{"compound": "amorphous HfO2 with 6.7 OH per nm²", "system": "recoil ejection of OH from the surface, OH recoiling as a unit along the outward normal, bound to the surface by 1 O–Hf bond, its O initially 0.54 Å below the uppermost atom, 1.19 nm² supercell at 0 K", "method": "r²SCAN molecular dynamics", "remark": "not checked against measurements; a learned potential made the glass", "estimated outward kinetic energy E_k retained by OH after ejection by a recoil of 6.675 eV [eV]": 0.12, "estimated outward kinetic energy E_k retained by OH after ejection by a recoil of 7.168 eV [eV]": 0.61, "estimated outward kinetic energy E_k retained by OH after ejection by a recoil of 8.601 eV [eV]": 1.93}